Calculated properties

When K2CdSnS4 [C2] is calculated with MACE-MPA-0 (machine-learned potential), the lowest q = 0 optical phonon frequency ν_opt (minus sign if imaginary) is 55.57 cm⁻¹.